C6H4Ag2N4 in P21/c was studied in r2SCAN+rVV10, where its computed 1L band gap equals 3.63 eV.
Within r2SCAN meta-GGA, SrCu3Sn4O12 in Im-3 is found to have a V/N of 11.4 Å³ per atom.